HfZr3N4 in #221 by DFT (r2SCAN) => ΔEf -1.92 eV atom⁻¹
Co4Ir3 in #166 by DFT (r2SCAN) => ΔEf 0.05 eV atom⁻¹
Y4Co4Ga in #12 by r²SCAN+rVV10 => ΔEf -0.21 eV atom⁻¹
Cs2BaP2O6 in R-3m by DFT (r2SCAN) => ΔEf -2.62 eV atom⁻¹
lanthanum scandate in #167 by hybrid DFT (HSE06) => ΔEf -3.65 eV atom⁻¹
Nd2Hg7 in P-3m1 by DFT (r2SCAN) => ΔEf -0.38 eV atom⁻¹
Ca2BN in C2/m by DFT (r2SCAN) => ΔEf -0.82 eV atom⁻¹
Ca2Ga3 in #43 by DFT (r2SCAN) => ΔEf -0.52 eV atom⁻¹
FePd6 in #12 by DFT (r2SCAN) => ΔEf -0.11 eV atom⁻¹
Li5GeAs3 in #15 by r²SCAN+rVV10 => ΔEf -0.60 eV atom⁻¹
CdZn2Te3 in #9 by DFT (r2SCAN) => ΔEf -0.56 eV atom⁻¹
Zr5Ge4 in #92 by DFT (r2SCAN) => ΔEf -0.92 eV atom⁻¹
Ti3C2 in #164, spin-restricted by DFT (r2SCAN) => ΔEf -0.85 eV atom⁻¹
ZrBr2Cl2 in P2/c by r²SCAN+rVV10 => ΔEf -1.87 eV atom⁻¹
Gd3Pd5 in #63 by DFT (PBEsol) => ΔEf -0.86 eV atom⁻¹
LaPd5 in #191 by DFT (r2SCAN) => ΔEf -0.59 eV atom⁻¹
Cd2SiO4 in Pnma by DFT (r2SCAN) => ΔEf -2.03 eV atom⁻¹
Pb3Ti2O7 in #139 by r²SCAN+rVV10 => ΔEf -2.32 eV atom⁻¹
V2FeSi in #40 by DFT (r2SCAN) => ΔEf -0.41 eV atom⁻¹
UH3CPO5 in #2 by r²SCAN+rVV10 => ΔEf -1.91 eV atom⁻¹
AgCd2InS4 in Pmn21 by r²SCAN+rVV10 => ΔEf -0.67 eV atom⁻¹
ScPtCd in Cmcm by DFT (r2SCAN) => ΔEf -0.88 eV atom⁻¹
Ca3Ni2O7 in #36 by r²SCAN+U => ΔEf -2.02 eV atom⁻¹
MgCdSeS in P3m1 by hybrid DFT (HSE06) => ΔEf -1.11 eV atom⁻¹